First-principles data

When a free-standing 2D crystal of CuB2C8N8 (C2/m, no. 12) (1-layer) is calculated with PBEsol+D3, the net magnetization is 0.05 Bohr magnetons per atom.